DFT results

Formula & Case & Functional & Remark & Result \\
\hline
SiI3/MoSi2(10-11) (hexagonal phase, Si termination) & - & rev-vdW-DF2 & the surface itself rearranges; an adsorbate has partly split & nearest-neighbour distance from adsorbate Si to surface Si 2.43 Å; nearest-neighbour Si_ads–Mo_surf distance 2.52 Å; nearest-neighbour I_ads–Si_surf distance 2.62 Å; nearest-neighbour I_ads–Mo_surf distance 2.91 Å; largest I-Si bond length inside the adsorbate 3.09 Å \\
atomic Si adsorbed on Si-terminated tetragonal WSi2(112) precovered with 14.5 Si per nm² & 1.24 nm² cell & rev-vdW-DF2 & the search may have missed a lower arrangement of the layer & nearest-neighbour distance from adsorbate Si to surface Si 2.30 Å \\